Computed values

RPBE//rev-vdW-DF2 run on CO2 adsorbate on the aluminum-terminated (001) face of θ-CuAl2 (remark: the same calculation in rev-vdW-DF2 missed its lab check) finished: adsorption energy (negative if bound) = -0.69 eV, formation energy (against H2O(g), CH4(g) and H2(g)) = 1.33 eV
r²SCAN+rVV10 run on initially clean Si(100)-p(2×2) with buckled dimers after adsorption of 13.5 H atoms per nm², cell area 1.18 nm² (remark: a rebuilt layer, which a real surface needn't reach; this method missed its lab check on level shifts) finished: shift of the vacuum level from the unmodified surface (against the potential deep in the slab) = -0.36 eV